Computed values

Calculations on C at the coincidence interface of Cu(111) with two sheets of 2H-MoS2 (one impurity atom per 1.04 nm², near-coincidence match of 19:12 surface cells, in-plane rotation 6.6°, misfit accommodated by straining MoS2 -0.2% and -0.2%) with rev-vdW-DF2 (remark: not checked against measurements; an idealized interface, with no sites tried inside the MoS2) yield a segregation energy from interstitial solution in bulk copper to the energetically most favourable site (negative if bound) of -0.22 eV.